Calculated properties

compound; case; theory; remark; Bader charge of the attacked Si [e]; Bader charge of the leaving N [e]; Bader charge of the molecule's O [e]; Bader charge of the transferred H [e]
hydrogenated amorphous silicon carbonitride (SiCN:H) with 39% H (modelled as Si36N22C28H54); reaction Si-N + H2O → Si-OH + H-N of one molecule with one Si-N bond, at one 1.77 Å bond picked as typical, with the attacked Si bonded to 1 N and 3 C, and the leaving N to 3 Si at angles of 113° and 119° to the bond, with the molecule beside it, before it reacts; r2SCAN+rVV10; the glass is a bond-switching model; 2.87; -2.33; -1.25; 0.61